Calculated properties

Task: estimate the PBE0-D3(BJ)//ωB97X-D3(BJ) result for the gas-phase ion-pair formation e⁻ + Sc(allyl)3 → Sc(allyl)2⁺ + allyl⁻ + e⁻ (remark: not checked against measurements).
Answer: minimum energy thermochemically required for the reaction at 0 K 7.72 eV

Q: What does PBE0-D3(BJ)//ωB97X-D3(BJ) give for the BCl(NiPr2) + Cl⁺ + 2e⁻ channel in the electron ionization of gas-phase BCl2(NiPr2) (remark: not checked against measurements)?
A: The minimum energy thermochemically required for the reaction at 0 K is 17.94 eV.

Task: estimate the B2GP-PLYP-D3(BJ)//ωB97X-D3(BJ) result for the gas-phase ion-pair formation e⁻ + NbPhCl4 → NbPhCl3⁺ + Cl⁻ + e⁻ (remark: not checked against measurements).
Answer: minimum energy thermochemically required for the reaction at 0 K 6.61 eV

Q: What does r2SCAN-D4//ωB97X-D3(BJ) give for the gas-phase dissociative ionization e⁻ + Ti(NMe2)3(OSiH3) → Ti(NMe2)2(OSiH3) + NMe2⁺ (rearranged) + 2 e⁻ (remark: not checked against measurements)?
A: The minimum energy thermochemically required for the reaction at 0 K is 9.31 eV.

Task: estimate the r2SCAN-D4//ωB97X-D3(BJ) result for the gas-phase dissociative ionization e⁻ + MgCl(NiPr2) → Mg(NiPr2) + Cl⁺ + 2 e⁻ (remark: not checked against measurements).
Answer: minimum energy thermochemically required for the reaction at 0 K 17.90 eV

Q: What does B2GP-PLYP-D3(BJ)//ωB97X-D3(BJ) give for the gas-phase ion-pair formation e⁻ + Ta(NMe2) → Ta⁻ + NMe2⁺ (rearranged) + e⁻ (remark: not checked against measurements; spin-contaminated; an atom's spin-orbit lowering may be too small)?
A: The minimum energy thermochemically required for the reaction at 0 K is 9.55 eV.

Task: estimate the CCSD(T)//ωB97X-D3(BJ) result for electron-impact ion-pair formation from gas-phase MnI(CO)3 producing MnI(CO)2⁻ and CO⁺ (remark: not checked against measurements; some of this molecule's thresholds have a large triples correction; a ground state's spin is unsure).
Answer: minimum energy thermochemically required for the reaction at 0 K 13.36 eV

Task: estimate the CCSD(T)//ωB97X-D3(BJ) result for the gas-phase dissociative ionization e⁻ + In(NHMe)3 → In(NHMe)2⁺ + NHMe + 2 e⁻ (remark: not checked against measurements).
Answer: minimum energy thermochemically required for the reaction at 0 K 9.20 eV

Q: What does CCSD(T)//ωB97X-D3(BJ) give for the gas-phase ion-pair formation e⁻ + AuMe3(PMe3) → AuMe3⁻ + PMe3⁺ + e⁻ (remark: not checked against measurements)?
A: The minimum energy thermochemically required for the reaction at 0 K is 8.46 eV.

Task: estimate the CCSD(T)//ωB97X-D3(BJ) result for the gas-phase dissociative electron attachment e⁻ + Mo(NtBu)Cl → Mo(NtBu) + Cl⁻ (remark: not checked against measurements; some of this molecule's thresholds have a large triples correction; a ground state's spin is unsure; spin-contaminated).
Answer: minimum energy thermochemically required for the reaction at 0 K 1.43 eV

Q: What does PBE0-D3(BJ)//ωB97X-D3(BJ) give for the gas-phase dissociative ionization e⁻ + Y(NH2)(NEtMe)2 → Y(NEtMe)2 + NH2⁺ + 2 e⁻ (remark: not checked against measurements)?
A: The minimum energy thermochemically required for the reaction at 0 K is 15.11 eV.

Task: estimate the PBE0-D3(BJ)//ωB97X-D3(BJ) result for the gas-phase ion-pair formation e⁻ + VCpF → VF⁺ + Cp⁻ + e⁻ (remark: not checked against measurements).
Answer: minimum energy thermochemically required for the reaction at 0 K 10.26 eV

Task: estimate the ωB97M-V//ωB97X-D3(BJ) result for the gas-phase dissociative electron attachment e⁻ + Se(NEt2)(OH) → Se(NEt2)⁻ + OH (remark: not checked against measurements).
Answer: minimum energy thermochemically required for the reaction at 0 K 1.08 eV

Q: What does CCSD(T)//ωB97X-D3(BJ) give for the gas-phase dissociative ionization e⁻ + SiMe2(NHtBu) → SiMe(NHtBu) + CH3⁺ + 2 e⁻ (remark: not checked against measurements)?
A: The minimum energy thermochemically required for the reaction at 0 K is 11.77 eV.

Q: What does r2SCAN-D4//ωB97X-D3(BJ) give for the gas-phase dissociative electron attachment e⁻ + WO2(NEt2)2 → WO(NEt2)2⁻ + O (remark: not checked against measurements)?
A: The minimum energy thermochemically required for the reaction at 0 K is 7.20 eV.

Q: What does ωB97M-V//ωB97X-D3(BJ) give for the gas-phase dissociative electron attachment e⁻ + Hf(OMe)4(thf) → Hf(OMe)3(thf) + OCH3⁻ (thf: tetrahydrofuran) (remark: not checked against measurements)?
A: The minimum energy thermochemically required for the reaction at 0 K is 3.65 eV.

Q: What does ωB97M-V//ωB97X-D3(BJ) give for the gas-phase dissociative ionization e⁻ + YH(OiPr)2 → Y(OiPr)2⁺ + H + 2 e⁻ (remark: not checked against measurements)?
A: The minimum energy thermochemically required for the reaction at 0 K is 8.31 eV.

Q: What does CCSD(T)//ωB97X-D3(BJ) give for the gas-phase electron-impact dissociative ionization e + ZrCl4(NH3) → ZrCl3(NH3)⁺ + Cl + 2e (remark: not checked against measurements)?
A: The minimum energy thermochemically required for the reaction at 0 K is 11.00 eV.

Q: What does CCSD(T)//ωB97X-D3(BJ) give for the gas-phase dissociative ionization e⁻ + ZrCl2(OMe)2 → ZrCl2(OMe)⁺ + OCH3 + 2 e⁻ (remark: not checked against measurements)?
A: The minimum energy thermochemically required for the reaction at 0 K is 12.21 eV.

Q: What does CCSD(T)//ωB97X-D3(BJ) give for the gas-phase ion-pair formation e⁻ + TiCp(OMe) → Ti(OMe)⁺ + Cp⁻ + e⁻ (remark: not checked against measurements)?
A: The minimum energy thermochemically required for the reaction at 0 K is 9.09 eV.

Q: What does CCSD(T)//ωB97X-D3(BJ) give for the gas-phase dissociative ionization e⁻ + GaF3(OMe2) → GaF3⁺ + Me2O + 2 e⁻ (remark: not checked against measurements)?
A: The minimum energy thermochemically required for the reaction at 0 K is 15.55 eV.

Q: What does CCSD(T)//ωB97X-D3(BJ) give for the gas-phase dissociative ionization e⁻ + InCl(NMe2) → InCl + NMe2⁺ (rearranged) + 2 e⁻ (remark: not checked against measurements)?
A: The minimum energy thermochemically required for the reaction at 0 K is 6.23 eV.

Task: estimate the B2GP-PLYP-D3(BJ)//ωB97X-D3(BJ) result for the gas-phase electron-impact dissociative ionization Mn(CF3)(CO)4 + e⁻ → CO⁺ + Mn(CF3)(CO)3 + 2e⁻ (remark: not checked against measurements).
Answer: minimum energy thermochemically required for the reaction at 0 K 15.74 eV

Q: What does r2SCAN-D4//ωB97X-D3(BJ) give for the gas-phase dissociative electron attachment e⁻ + AlMe2(iPr-amd) → AlMe2 + iPr-amd⁻ (iPr-amd: N,N'-diisopropylacetamidinato) (remark: not checked against measurements)?
A: The minimum energy thermochemically required for the reaction at 0 K is 3.20 eV.